compound	space group	case	theory	remark	result
wurtzite GaN with Sr on 4.17% of the cation sites and Ge on 4.17% of the cation sites	-	stress-free, one quasi-random Ga44Sr2Ge2N48 cell	LDA	not checked against measurements	electromechanical coupling kt² 1.7 %
P21/c Hf₀.₅Zr₀.₅O₂ with 12.5% of the cations replaced by Al and 6.25% by Mo	-	σ = 0, single SQS configuration, Hf₁₃Zr₁₃Al₄Mo₂O₆₄	HSE06	not checked against measurements	mean optical permittivity 4.40
cubic Y₂O₃	-	complex formed by yttrium-site zirconium and yttrium-site zirconium (Zr_Y–Zr_Y), ground-state structure at each charge state q	DD-r2SCAN	the supercell may bias an open shell's anisotropy; not checked against measurements	slope of the formation energy with tensile biaxial strain in the (001) plane (charge -1, Fermi level at the valence band top, minimum over orientations) 48 meV/%; slope of the formation energy with tensile biaxial strain in the (001) plane (charge -1, Fermi level at the valence band top, maximum over orientations) 65 meV/%; slope of the formation energy with tensile strain under uniaxial stress along [110] (charge -1, Fermi level at the valence band top, minimum over orientations) -11 meV/%; slope of the formation energy with tensile strain under uniaxial stress along [110] (charge -1, Fermi level at the valence band top, maximum over orientations) 50 meV/%
decomposition of surface-bound (CH₃)₂NNH₂ to surface-bound CH₃N(CH₂)NH₂ and H on Rh(111) with 3.0 coadsorbed PF₃ per nm²	-	slab area 1.01 × 10⁻¹⁴ cm² per cell	harmonic transition-state theory on rev-vdW-DF2	this method missed its lab check on clean surfaces' barriers; the barrier may be too high, as the path starts above the reactants' lowest state; the layer rearranges into a higher form than its reference, and a lower one may exist; may be too fast, as any rise to the separated fragments isn't counted	log10 of the forward rate constant in s⁻¹ (200 °C) 3.4; log10 of the forward rate constant in s⁻¹ (300 °C) 5.2; log10 of the forward rate constant in s⁻¹ (400 °C) 6.4
cleavage of the Si-C bond in SiF₃-CF₃ by aqueous F⁻, a cluster model for as-deposited and plasma-treated low-k dielectrics	-	explicit solvation by 3 further H2O, 1 mol dm⁻³ etchant, by an associative mechanism	PBE0-D3(BJ)/SMD//B3LYP-D4	this method missed its lab check; no saddle was found, so a constrained structure stands in for it	Gibbs energy of the first transition state relative to the separated reactants (Si-F forms, 25 °C) 33.5 kJ/mol
a Ga vacancy near the interface of Si3N4 on the polar faces of Al0.25Ga0.75N	-	3.9 Å into the Al0.25Ga0.75N from interface 2, the N face, (000-1), of Al0.25Ga0.75N against Si3N4, at a site bonded to 4 N	HSE06	one site in one model; the defect moves or rebonds away from this site; this method missed its lab check	effective correlation energy U (charge +3) 0.93 eV; effective correlation energy U (charge +2) -0.38 eV; effective correlation energy U (charge +1) 0.30 eV
the aqueous equilibrium [Zr(OH)2(H2O)6]²⁺ + C2H6O2 ⇌ [Zr(C2H5O2)(OH)(H2O)5]²⁺ + 2 H2O	-	ligand, in any protonation state: ethylene glycol	ωB97M-V/SMD//B3LYP-D4 with no outer waters	not checked against measurements, and ωB97M-V/SMD's mean absolute error on binding constants is 9.3 log units	log10 of the equilibrium constant at 25 °C 1.3; standard Gibbs energy of reaction at 25 °C -7.4 kJ/mol
rupture of the Hf-O bond in Hf(OH)₃-OY(OH)₂(H₂O), a doped or mixed HfO₂ cluster model, by H₃PO₄ (aq)	-	extra explicit waters: 3, etchant: 1 M, path: new group binds to the metal first	LC-ωPBE-D3(BJ)/SMD//B3LYP-D4	this method missed its lab check; the change with temperature is unreliable; the metal has fewer neighbors than in many solids, so may react far more easily than its film; the metal may hold too few waters; ωB97M-V's barriers on metals are below measured ones; forms with a further bridge, which can be much lower, were left out	log10 of the Eyring rate per bond in s⁻¹ (80 °C, 1 mol/L of etchant) 5.1; log10 of the Eyring rate per bond in s⁻¹ (160 °C, 1 mol/L of etchant) 6.5
amorphous In-Ga oxide (In:Ga = 1:2)	-	O atom (bonded to 2 In and 2 Ga; 2.96 Å from the defect) at an O vacancy holding one H (charge -1; as H on metal; the missing O was bonded to 2 Ga; nearest metals Ga at 1.4 Å, Ga at 1.7 Å, Ga at 2.6 Å, In at 2.9 Å and In at 3.5 Å)	HSE06 on r2SCAN geometries	such values missed their lab check; a learned potential made the glass; metals trap two of the electrons, and in HSE06 such forms are almost never as stable as charge +1; the sign means little, as η is near 1	quadrupole coupling C_Q of ¹⁷O -2.97 MHz
amorphous Ga-Zn oxide (Ga:Zn = 1:1)	-	O atom (neighbours Ga at 1.84 Å (which has 4 O), Ga at 1.96 Å (5 O), Zn at 2.02 Å (4 O); 1.92 Å from the defect) at an O vacancy (charge +2; the missing O was bonded to 2 Ga and 1 Zn; nearest metals Ga at 1.9 Å, Ga at 2.0 Å, Zn at 2.2 Å, Zn at 3.1 Å and Ga at 3.2 Å), 1 eV broadening, energy scale calibrated to ZnO's measured peak	r2SCAN with a full core hole	such values missed their lab check; a learned potential made the glass	onset of the O K-edge absorption (where the cross-section reaches 0.25 Mb) 532.16 eV; centroid of the O K-edge absorption (over 528 to 548 eV) 538.57 eV; peak energy of the O K-edge absorption (1st of 2 peaks) 535.1 eV; peak energy of the O K-edge absorption (2nd of 2 peaks) 546.1 eV
loss of H⁺ and H₂O from [Ce(C₂H₆O₇P₂)(OH)(H₂O)₅]⁺ to give [Ce(C₂H₅O₇P₂)(OH)(H₂O)₄] in water	-	ligand, in any protonation state: 1-hydroxyethane-1,1-diphosphonate	ωB97M-V/C-PCM//B3LYP-D4 with no outer waters and a literature proton hydration energy	the same calculation in ωB97M-V/SMD missed its lab check	pKa at 25 °C -2.3
single W adatom on the Ta(110) surface alloy with 25 at.% Ga in the outermost layer	-	-	RPBE	not checked against measurements; the added element's arrangement is assumed	hopping diffusion barrier in the easiest direction 1.419 eV; barrier for exchange with a surface atom 0.951 eV
antipolar orthorhombic (Pbca) ZrO2 with Zn on 3.12% of the cation sites and compensating vacancies on 1.56% of the O sites	-	clamped to the polar phase's (001) plane at +2% biaxial strain, in its own lowest orientation, one quasi-random Zr31ZnO63 cell	LDA	not checked against measurements	energy relative to the polar Pca21 film -18.6 meV per formula unit
amorphous In-Ga-Zn-O (In:Ga:Zn = 1:2:1)	-	Ga atom (bonded to 4 O; to 5 O without the defect; 2.51 Å from the defect) at an O vacancy holding one H (charge +1; as H on metal; the missing O was bonded to 2 In, 1 Ga and 1 Zn; nearest metals Zn at 2.0 Å, In at 2.2 Å, In at 2.3 Å, Ga at 2.5 Å and In at 3.3 Å)	LAK on r2SCAN geometries	such values missed their lab check; a learned potential made the glass	quadrupole coupling C_Q of ⁷¹Ga 12.5 MHz
zinc blende BN	-	boron-site iron (Fe_B), charge 0, spin 5/2, about Td symmetry, nucleus: B with 4 N at 1.55 to 1.57 Å, 4.44 Å from the atom with the most spin, mean of 12 alike	PBEsol on HSE06 geometries	-	isotropic ¹¹B hyperfine coupling a -0.06 MHz; axial ¹¹B hyperfine coupling b (A∥ = a + 2b) 0.28 MHz; quadrupole coupling eQVzz/h of ¹¹B -0.10 MHz; net spin on the atom (in its Voronoi cell) 0.000 electrons
amorphous Ga-Zn mixed oxide with a molar Ga-to-Zn ratio of 1:5	-	O atom (bonded to 4 Zn; 3.94 Å from the defect) at an O vacancy holding one H (charge +1; as H on metal; the missing O was bonded to 1 Ga and 3 Zn; nearest metals Zn at 1.9 Å, Ga at 2.0 Å, Zn at 2.0 Å, Zn at 2.4 Å and Zn at 3.1 Å)	HSE06 on r2SCAN geometries	such values missed their lab check; a learned potential made the glass	quadrupole coupling C_Q of ¹⁷O 2.26 MHz
In₂O₃ in the amorphous phase	-	O atom (bonded to 3 In; 2.72 Å from the defect) at interstitial H (charge -1; as H on metal; nearest metals In at 1.9 Å, In at 2.0 Å, In at 2.8 Å, In at 3.3 Å and In at 3.6 Å)	LAK on r2SCAN geometries	such values missed their lab check; a learned potential made the glass; usually not the lowest form at this charge	quadrupole coupling C_Q of ¹⁷O 4.79 MHz
Dy2O3	Ia-3	Sr on Dy's site, on the 8a site with 6 O neighbours at a mean 2.28 Å, with the pure elements as reservoirs	HSE06	the guest's 4f shell is frozen; not checked against measurements	formation energy with Fermi level in mid gap 3.08 eV; most stable charge with Fermi level in mid gap -1 e; formation energy with Fermi level at valence band top (charge +1) 4.26 eV; formation energy with Fermi level at valence band top (charge -1) 5.81 eV
diamond-cubic Ge	Fd-3m	P on Ge's site next to Sb on Ge's site, at the measured lattice, charge 0	r2SCAN	such values missed their lab check; one k-point can split like atoms by about 0.3 eV	initial-state Ge 2p binding-energy shift from the perfect crystal (mean over 3 atoms 2.6 Å from the defect's centre) 0.12 eV; initial-state Ge 2p binding-energy shift from the perfect crystal (mean over 3 atoms 3.8 Å from the defect's centre) 0.01 eV; initial-state Ge 2p binding-energy shift from the perfect crystal (mean over 2 atoms 4.0 Å from the defect's centre) 0.09 eV; initial-state Ge 2p binding-energy shift from the perfect crystal (mean over 3 atoms 4.3 Å from the defect's centre) -0.14 eV; initial-state Ge 2p binding-energy shift from the perfect crystal (mean over 3 atoms 5.0 Å from the defect's centre) -0.04 eV; initial-state Ge 2p binding-energy shift from the perfect crystal (mean over 3 atoms 6.4 Å from the defect's centre) -0.14 eV
amorphous In-Ga-Zn-O (In:Ga:Zn = 2:1:3)	-	O atom (bonded to 3 In and 1 Zn; 2.96 Å from the defect) at an O vacancy (charge 0; the missing O was bonded to 1 Ga and 2 Zn; nearest metals Ga at 1.4 Å, Zn at 1.5 Å, Zn at 2.1 Å, Zn at 3.1 Å and In at 3.5 Å)	r2SCAN	not checked against measurements; a learned potential made the glass; with the core hole its sign may differ	initial-state O 1s binding-energy shift (relative to its element's mean in the defect-free film) -0.16 eV; initial-state O 1s binding-energy shift (relative to the same atom without the defect) 0.05 eV
cubic MgO	Fm3̄m, cubic	complex formed by magnesium-site titanium and magnesium-site boron (Ti_Mg–B_Mg), ground-state structure at each charge state q	DD-r2SCAN	the supercell may bias an open shell's anisotropy; not checked against measurements	slope of the formation energy with tensile biaxial strain in the (001) plane (charge +1, Fermi level at the valence band top, minimum over orientations) -110 meV/%; slope of the formation energy with tensile biaxial strain in the (001) plane (charge +1, Fermi level at the valence band top, maximum over orientations) -100 meV/%; slope of the formation energy with tensile strain under uniaxial stress along [110] (charge +1, Fermi level at the valence band top, minimum over orientations) -79 meV/%; slope of the formation energy with tensile strain under uniaxial stress along [110] (charge +1, Fermi level at the valence band top, maximum over orientations) -15 meV/%
cubic Ag	Fm3̄m, cubic	Cd_Ag at the (111) CTB, ΔE = E(site) − E(bulk site)	r2SCAN (VASP)	not checked against measurements	site energy (0.0 Å from the fault's middle, in hexagonal stacking) -0.011 eV; site energy (2.4 Å from the fault's middle, in cubic stacking) -0.003 eV; site energy (4.8 Å from the fault's middle, in cubic stacking) -0.001 eV
N₂H₄* dissociation to 2 NH₂* on the Ir(111) surface covered with 7.8 CO per nm²	-	slab area 1.03 × 10⁻¹⁴ cm² per cell	r2SCAN+rVV10//rev-vdW-DF2	the same calculation in rev-vdW-DF2 missed its lab check on clean surfaces' barriers; the layer rearranges into a higher form than its reference, and a lower one may exist; the saddle is mainly another motion than the bond's breaking	activation barrier from the adsorbed reactant 0.71 eV; reverse activation barrier from the separately adsorbed products 1.56 eV; energy of the transition state less that on the clean surface, both relative to the gas 0.64 eV
O vacancy with 2 added H atoms near the monoclinic HfO₂(001)/amorphous SiO₂ interface	-	0.7 Å from interface 1, on the monoclinic HfO₂ side	HISS	one site in one model; the same calculation in HSE06 missed its lab check	transition level above valence band of monoclinic HfO2 (+2/0) 4.40 eV; transition level above valence band of monoclinic HfO2 (0/-1) 6.28 eV; transition level above valence band of monoclinic HfO2 (-1/-2) 6.31 eV
4-layer GaSe with AbbA BccB CbbC BccB stacking	-	stacking written from the bottom layer up, anion sites capitalized	optB86b-vdW	not checked against measurements	valence band maximum relative to the vacuum above -5.416 eV; conduction band minimum relative to the vacuum above -4.290 eV
IrCl(CO)₃ adsorbed on Si-terminated IrSi(011) (axes b < a < c) precovered with 7.6 Cl per nm²	-	slab area 1.57 × 10⁻¹⁴ cm² per cell	rev-vdW-DF2	this method missed its lab check on clean surfaces; a bond is so stretched that an adsorbate may be little more than its pieces; the layer rearranges into a higher form than its reference, and a lower one may exist; an adsorbed state may be short-lived; it may split as it lands	adsorption energy (negative if bound) -0.71 eV; change in adsorption energy from the clean surface (positive if weaker) 2.25 eV
a-InGaZnO₄ (low density, 4.75 g/cc)	-	O atom (neighbours Zn at 1.99 Å (which has 4 O), In at 2.03 Å (5 O), In at 2.08 Å (5 O)), quenched sample no. 7, free of defects, convolved with a 1 eV broadening function, energies calibrated on the observed peak of ZnO	r2SCAN with half a core hole	not checked against measurements; a learned potential made the glass	peak cross-section of the O K-edge absorption (1st of 3 peaks) 0.91 Mb; peak cross-section of the O K-edge absorption (2nd of 3 peaks) 0.99 Mb; peak cross-section of the O K-edge absorption (3rd of 3 peaks) 0.43 Mb
gas-phase ligand exchange Ti(N(CH3)2)3Cp + SiH2Cl2 → Ti(N(CH3)2)2CpCl + SiH2ClN(CH3)2	-	-	ωB97X-D3(BJ)	-	activation entropy at 298 K and 1 bar (from separated reactants, singlet path) -233.3 J/(mol K); zero-point contribution to the activation enthalpy (from separated reactants, singlet path) 16.0 kJ/mol
V_O–N complex near the Ge(001)/GeO₂ interface	-	z = 0.4 Å into amorphous GeO₂, with z = 0 at interface 1	HSE06	one site in one model; this method missed its lab check	isotropic N-14 hyperfine coupling of the atom with the most spin (charge state 0) 19.8 MHz
amorphous In-Ga-Zn-O (In:Ga:Zn = 3:1:2)	-	In atom (bonded to 5 O; 3.99 Å from the defect) at interstitial H (charge +1; as a hydroxyl; nearest metals Zn at 2.3 Å, Zn at 2.5 Å, Zn at 2.8 Å, Ga at 3.1 Å and Zn at 3.1 Å)	LAK on r2SCAN geometries	such values missed their lab check, which had only other elements; a learned potential made the glass	quadrupole coupling C_Q of ¹¹⁵In -156 MHz
Pd solute at the CSL-matched Cu(111)‖Ti(0001) interface	-	one solute per 0.66 nm² of interface, lattice-matched at 4:3 surface cells with a 30° twist, mismatch strain of -0.6% and -0.6% taken up by Ti	r2SCAN	this method missed its lab check; an idealized interface, with no sites tried inside the Ti; the conductor would break within itself first	Rice-Wang change in the work of separation per solute atom (negative if embrittling) (solute on the Cu fracture surface) 0.19 eV; change in the work of separation per area (solute on the Cu fracture surface) 0.05 J/m²
aqueous [TiCl(OH)(H₂O)₄]²⁺/[TiCl(H₂O)₅]²⁺ redox pair with addition of one H⁺	-	-	PBE0-D3(BJ)/SMD//B3LYP-D4 with no outer waters	the same calculation in ωB97M-V/SMD missed its lab check; the method's mean absolute error on like measurements is 0.38 V	standard reduction potential vs SHE 0.66 V